We ran r2SCAN on Ca on Hf's site next to W on Hf's site in monoclinic HfO2 (P21/c) (remark: the host may rearrange around Ca_Hf–W_Hf(+3); the host may rearrange around Ca_Hf–W_Hf(+2)) and found that its (3+/2+) CTL above the VBM is -0.30 eV. We ran HSE06 on substitutional Br on the S site (Br(S)) in monoclinic AsS2 (P21) (site 2a at 0.32 0.51 0.44) and found that its (+/-) CTL above the VBM is 1.17 eV and its (+/-) CTL below the CBM is 0.88 eV. When substitutional Mn on the Sn site (Mn(Sn)) in kesterite AZTS is calculated with r²SCAN with HSE06 band edges (remark: further charges may be stable), the (+/0) CTL above the VBM is 0.37 eV, the (+/0) CTL below the CBM is 1.26 eV, the (0/-) CTL above the VBM is 0.93 eV, the (0/-) CTL below the CBM is 0.70 eV, the (-/2-) CTL above the VBM is 1.42 eV and the (-/2-) CTL below the CBM is 0.21 eV. We ran r²SCAN with HSE06 band edges on a vacancy on the Be sublattice (V(Be)) in tetragonal ZnBeGe2N4 (I-4) (remark: further charges may be stable) and found that its (-/2-) CTL above the VBM is 1.71 eV and its (-/2-) CTL below the CBM is 2.12 eV. We ran HSE06 on antisite Ti on the Sc sublattice (Ti(Sc)) in trigonal ScTiSbO6 (P-31c) and found that its (+/0) CTL above the VBM is 3.10 eV and its (+/0) CTL below the CBM is 1.33 eV. When a vacancy on the S sublattice (V(S)) in tetragonal AgZn2InS4 (I-42m) is calculated with r²SCAN with HSE06 band edges, the (2+/0) CTL above the VBM is 0.78 eV and the (2+/0) CTL below the CBM is 1.40 eV. We ran r²SCAN with HSE06 band edges on a vacancy on the S sublattice (V(S)) in tetragonal BiGa2S4 (P4/nnc) and found that its (2+/0) CTL above the VBM is 1.33 eV, its (2+/0) CTL below the CBM is 1.96 eV, its (0/2-) CTL above the VBM is 2.26 eV and its (0/2-) CTL below the CBM is 1.03 eV. When the Cu-Zn pair (Cu(Ga)–Zn(Ga)) in zinc-blende gallium monoarsenide is calculated with r2SCAN, the (0/-) CTL above the VBM is 0.15 eV, the (-/2-) CTL above the VBM is 0.34 eV and the (2-/3-) CTL above the VBM is 0.76 eV. When substitutional Pb on the Bi site (Pb(Bi)) in tetragonal TbBi2O4Br (P4/mmm) is calculated with r²SCAN with HSE06 band edges (remark: 4f levels left out), the (0/-) CTL above the VBM is 0.68 eV and the (0/-) CTL below the CBM is 1.59 eV. We ran PBE0 on Nb on Zr's site next to a vacancy of Zr in monoclinic ZrO2 (P21/c) (remark: the host may rearrange around Nb_Zr–v_Zr(0)) and found that its (0/3-) CTL above the VBM is 2.20 eV. When a vacancy on the S sublattice (V(S)) in orthorhombic Cd4Te3S (Pmm2) is calculated with DD-RSH-CAM, the (2+/0) CTL above the VBM is 0.94 eV and the (2+/0) CTL below the CBM is 0.76 eV. We ran HSE06 on a vacancy on the Al sublattice (V(Al)) in defect chalcopyrite CdAl2Te4 (I-4) (site 2b at 0 0 0.5) (remark: further charges may be stable) and found that its (3+/2+) CTL above the VBM is 0.31 eV, its (3+/2+) CTL below the CBM is 2.26 eV, its (2+/0) CTL above the VBM is 0.61 eV, its (2+/0) CTL below the CBM is 1.96 eV, its (0/-) CTL above the VBM is 0.83 eV and its (0/-) CTL below the CBM is 1.75 eV. We ran r²SCAN with HSE06 band edges on interstitial Ga in Ba4Ga2O7 (P21/c) and found that its (3+/+) CTL above the VBM is 2.63 eV, its (3+/+) CTL below the CBM is 2.41 eV, its (+/-) CTL above the VBM is 3.88 eV, its (+/-) CTL below the CBM is 1.16 eV, its (-/2-) CTL above the VBM is 4.01 eV and its (-/2-) CTL below the CBM is 1.04 eV. We ran PBE0 on Mg on B's site next to a vacancy of B in h-BN (P63/mmc) (remark: Mg_B–v_B(0) can rearrange into a lower defect; Mg_B–v_B(0) has rearranged away from the named sites; Mg_B–v_B(-1) has rearranged away from the named sites; Mg_B–v_B can rearrange into a lower defect) and found that its (0/-) CTL above the VBM is 2.41 eV. When substitutional C on the As site (C(As)) in rhombohedral ZnAlAsS (R3m) is calculated with HSE06, the (0/-) CTL above the VBM is 0.08 eV and the (0/-) CTL below the CBM is 2.19 eV. When a vacancy on the Se sublattice (V(Se)) in orthorhombic CdZn3Se4 (Amm2) (site 2b at 0.5 0 0.86) is calculated with HSE06, the (2+/0) CTL above the VBM is 0.80 eV and the (2+/0) CTL below the CBM is 1.23 eV. We ran r2SCAN on the Zr-H pair (Zr(La)–H(i)) in hexagonal lanthanum sesquioxide and found that its (2+/0) CTL above the VBM is 2.58 eV and its (0/2-) CTL above the VBM is 4.08 eV. When Zr vacancy in Zr3O3N2 (Cmcm) (site 4c at 0 0.19 0.25) is calculated with HSE06, the (2+/+) CTL above the VBM is 1.69 eV, the (2+/+) CTL below the CBM is 2.39 eV, the (+/0) CTL above the VBM is 1.93 eV, the (+/0) CTL below the CBM is 2.15 eV, the (0/4-) CTL above the VBM is 2.36 eV and the (0/4-) CTL below the CBM is 1.72 eV. We ran r²SCAN with HSE06 band edges on antisite Mg on the Ta sublattice (Mg(Ta)) in trirutile magnesium ditantalate (remark: further charges may be stable) and found that its (2-/3-) CTL above the VBM is 0.95 eV and its (2-/3-) CTL below the CBM is 3.45 eV. We ran HSE06 on the W-vacancy pair (W(Hf)–V(Hf)) in monoclinic hafnium zirconate (Pc) (an ordered alloy) (remark: W_Hf–v_Hf can rearrange into a lower defect; a level of W_Hf–v_Hf may be missing) and found that its (2-/3-) CTL above the VBM is 3.88 eV and its (2-/3-) CTL below the CBM is 1.70 eV. When antisite Cu on the La sublattice (Cu(La)) in monoclinic LaCuTeS (P21/c) is calculated with r²SCAN with HSE06 band edges (remark: further charges may be stable), the (-/2-) CTL above the VBM is 0.06 eV and the (-/2-) CTL below the CBM is 1.00 eV. When interstitial Co (Co(i)) in wurtzite aluminium nitride is calculated with r²SCAN with HSE06 band edges (remark: further charges may be stable), the (3+/2+) CTL above the VBM is 0.76 eV, the (3+/2+) CTL below the CBM is 4.84 eV, the (2+/+) CTL above the VBM is 1.42 eV, the (2+/+) CTL below the CBM is 4.18 eV, the (+/0) CTL above the VBM is 4.16 eV and the (+/0) CTL below the CBM is 1.44 eV. When substitutional Er on the Bi site (Er(Bi)) in orthorhombic strontium bismuth tantalum oxide (Cmc21) is calculated with r²SCAN with HSE06 band edges (remark: 4f levels left out), the (4+/0) CTL above the VBM is 0.83 eV and the (4+/0) CTL below the CBM is 2.92 eV. When antisite S on the Zn sublattice (S(Zn)) in 4H-zinc monosulfide (site 2b at 1/3 2/3 0.25) is calculated with DD-RSH-CAM, the (2+/+) CTL above the VBM is 0.66 eV, the (2+/+) CTL below the CBM is 3.46 eV, the (+/0) CTL above the VBM is 1.19 eV, the (+/0) CTL below the CBM is 2.94 eV, the (0/-) CTL above the VBM is 2.53 eV and the (0/-) CTL below the CBM is 1.59 eV.